Mo2S3 (P21/m), (10-1) surface, ending in S over S and MoS by r2SCAN meta-GGA → outer atoms move out from slab middle (S) -0.05 Å